Calculated properties

Formula & Space group & System & Theory & Result \\
\hline
bixbyite indium(III) oxide & - & Sb-on-In substitution (SbIn), on the 8a site with 6 O neighbours at a mean 2.18 Å & HSE & nearest-neighbour Sb–O distance, charge state +2 2.01 Å; Sb dopant offset from the lattice site at q = +2 0.01 Å \\
ordered Hf$_{0.5}$Zr$_{0.5}$O$_{2}$ & P2$_{1}$ & Sb-on-Zr substitution (SbZr), an ordered alloy & DD-RSH-CAM & nearest-neighbour Sb–O distance, charge state +1 1.93 Å; Sb dopant offset from the lattice site at q = +1 0.21 Å; nearest-neighbour Sb–O distance, charge state -1 2.04 Å; Sb dopant offset from the lattice site at q = -1 0.21 Å \\
inverse spinel zinc orthostannate & P4$_{1}$22 & Sb-on-Zn substitution (SbZn), on the 4c site with 4 O neighbours at a mean 1.99 Å & r²SCAN & nearest-neighbour Sb–O distance, charge state +3 1.89 Å; Sb dopant offset from the lattice site at q = +3 0.01 Å; nearest-neighbour Sb–O distance, charge state +2 1.98 Å; Sb dopant offset from the lattice site at q = +2 0.01 Å; nearest-neighbour Sb–O distance, charge state +1 2.07 Å; Sb dopant offset from the lattice site at q = +1 0.01 Å \\